[r2SCAN+rVV10] clean Si(001)-2×1, with its top two layers of Ge, band of the rock of AsH2 bonded to Ge (one mode per cell) at the reacting site after the step AsH3(g) → AsH2* + H* (at the two atoms of one dimer (bare Ge and bare Ge)), cell area 2.4 nm² (remark: not checked against measurements; the product may have lower forms): out-of-plane IR intensity per cell = 2.0 km/mol
[rev-vdW-DF2] OH-terminated α-cristobalite SiO₂(101) with 4.9 single Si-OH groups per nm², band of the Mo-O stretch of O bonded to Mo (the higher in wavenumber of 2 such; one mode per cell) at the reacting site after the step O-SiMe3* + MoO2Cl2 → O-MoO2Cl* + SiMe3Cl (earlier: SiMe3(NMe2) binds at O-H and loses NMe2 as HNMe2), cell area 1.6 nm² (remark: not checked against measurements; the product may have lower forms): out-of-plane IR intensity per cell = 130 km/mol
[GGA-PBEsol] β-phase Si₃N₄ (101̄0) surface with areal densities of 4.5 NH₂/nm² and 4.5 NH/nm², band of the rock of NH2 bonded to Si (the higher in wavenumber of 2 such; 2 modes per cell) at the reacting site after the step N-H* + HfCl4 → N-HfCl3* + HCl, cell area 1.3 nm² (remark: not checked against measurements; the product may have lower forms; rough, from few k-points): IR intensity per cell summed over both in-plane directions = 430 km/mol
[r2SCAN+rVV10] OH-terminated amorphous HfO₂ (6.7 OH nm⁻²), band of the antisymmetric Hf-O stretch of O bonded to two Hf (mixed with the bend of OH bonded to two Hf; one mode per cell) at the reacting site after the step O-H* + HfCl4 → O-HfCl3* + HCl, cell area 1.2 nm² (remark: not checked against measurements; one small patch, and a learned potential made the glass; the product may have lower forms): out-of-plane IR intensity per cell = 47 km/mol
[r2SCAN+rVV10] OH-terminated amorphous InGaZnO₄ (6.9 OH nm⁻²), band of the Ga-O stretch of O bonded to Al, Ga and In (mixed with the symmetric In-O stretch of O bonded to Al, Ga and In; one mode per cell) at the reacting site after the step O-H* + O-AlMe2* → (O)2AlMe* + CH4 (earlier: AlMe3 monomer binds at O-H and loses Me as CH4), cell area 1.2 nm² (remark: not checked against measurements; one small patch, and a learned potential made the glass; noisy force constants; the product may have lower forms): out-of-plane IR intensity per cell = 15 km/mol
[rev-vdW-DF2] Ge(001)-2×1 surface without adsorbates, band of the bend of GeH bonded to three Ge (2 modes per cell) at the reacting site after the step GeH4(g) → GeH3* + H* (at the two atoms of one dimer (bare Ge and bare Ge)), cell area 2.6 nm² (remark: not checked against measurements; the product may have lower forms): out-of-plane IR intensity per cell = 0.2 km/mol
[GGA-PBEsol] bare Ru(0001) surface, band of the antisymmetric N-C stretch of CH3 bonded to N (mixed with the rock of CH3 bonded to N; one mode per cell) at the reacting site before the step SiMe3* → SiMe2* + Me* (earlier: SiMe3(NMe2) dissociates at its bond to NMe2), cell area 1.0 nm² (remark: not checked against measurements): out-of-plane IR intensity per cell = 0.0 km/mol